r²SCAN+rVV10 predicts that Mg2ZrN2 (No. 164) has an imaginary part of the interband dielectric function at 3 eV of 3.5 and an imaginary part of the interband dielectric function at 5 eV of 4.8.

r²SCAN predicts that BaCa2Ge4 (No. 71) has an imaginary part of the interband dielectric function at 3 eV of 12 and an imaginary part of the interband dielectric function at 5 eV of 7.3.

r²SCAN predicts that Ti3GaC (No. 127) has an imaginary part of the interband dielectric function at 3 eV of 17 and an imaginary part of the interband dielectric function at 5 eV of 12.

r²SCAN gives Rh3Cu2Sb (No. 164) an imaginary part of the interband dielectric function at 0.5 eV of 37, an imaginary part of the interband dielectric function at 0.75 eV of 34, an imaginary part of the interband dielectric function at 1 eV of 31, an imaginary part of the interband dielectric function at 1.25 eV of 27, an imaginary part of the interband dielectric function at 1.5 eV of 24 and an imaginary part of the interband dielectric function at 2 eV of 21.